At the r2SCAN level, Ti diffusion in the Mo bulk (remark: this method missed its lab check) shows an excess energy of Ti on a substitutional site over the most favorable Ti configuration there of 0.00 eV and a relative energy of the substitutional Ti–vacancy pair on Mo sites, referenced to the most stable Ti state there of 3.07 eV.

According to r2SCAN, diffusion of titanium along the Σ3 (112)[1-10] symmetrical tilt grain boundary in body-centered cubic tungsten (remark: this method missed its lab check) has an excess energy of Ti on a substitutional site over the most favorable Ti configuration there of 0.00 eV and a relative energy of the substitutional Ti–vacancy pair on W sites, referenced to the most stable Ti state there of 3.06 eV.

According to PBEsol, diffusion of titanium along the Σ3 (111)[1-10] symmetrical tilt grain boundary in face-centered cubic rhodium (remark: the same calculation in r2SCAN missed its lab check) has an excess energy of Ti on a substitutional site over the most favorable Ti configuration there of 0.00 eV and a relative energy of the substitutional Ti–vacancy pair on Rh sites, referenced to the most stable Ti state there of 1.71 eV.